First-principles data

We ran PBEsol on r2SCAN+rVV10 geometries on a free-standing (001) film of 6 cation layers cut from polar orthorhombic (Pca21) HfO2 (polar axis c, 1×2 cell, with 2 × (OH⁻ added on the positive face and H⁺ added on the negative face), doped with 1 La for Hf and 1 interstitial H per 52 Å² cell, dopants in the outermost cation layer at the polarization's positive face) (remark: not checked against measurements; includes a lasting rearrangement of the host) and found that its solution energy E_sol referenced to h-La2O3, H2O and m-HfO2 is -1.754 eV per La.